Crystal	Case	Functional	Remark	Log10 of the rate constant in cm³ molecule⁻¹ s⁻¹ (100 °C, high-pressure limit)	Log10 of the rate constant in cm³ molecule⁻¹ s⁻¹ (200 °C, high-pressure limit)	Log10 of the rate constant in cm³ molecule⁻¹ s⁻¹ (300 °C, high-pressure limit)	Log10 of the rate constant in cm³ molecule⁻¹ s⁻¹ (400 °C, high-pressure limit)
gas-phase reaction Al(CH3)3 + cyclo[NHSiH2NHSiH2] → Al(cyclo[NSiH2NHSiH2])(CH3)2 + CH4	second reactant: a molecular model of a silazane ring of two Si; surface modeled: silicon nitride	transition-state theory with Eckart tunneling on PBE0-D3(BJ)//ωB97X-D3(BJ)	not checked against measurements; a structure keeps a stray imaginary mode	-14.1	-14.3	-14.3	-14.3